compound & space group & case & theory & formation energy [eV] \\
\hline
Ti$_{2}$WGe$_{2}$ & P4/mbm & neutral H in an interstitial position, relative to the pure elements, supercell of 30 atoms & r²SCAN & -0.31 \\